{"formula": "bixbyite In2O3", "sg": "Ia-3, cubic", "case": "nitrogen at an interstitial site (N_{i}), under the most favourable growth conditions for the dopant, Δμ_N = -1.03 eV relative to the elemental phase", "xc": "r2SCAN with HSE06 band edges", "remark": "a lower state may be missing; not checked against measurements", "defect formation energy at the valence band maximum (q = +2) [eV]": 1.51, "defect formation energy at the valence band maximum (q = +1) [eV]": 3.32, "defect formation energy at the valence band maximum (q = 0) [eV]": 5.53, "defect formation energy at the valence band maximum (q = -1) [eV]": 8.53, "formation energy with the Fermi level at midgap [eV]": 4.12}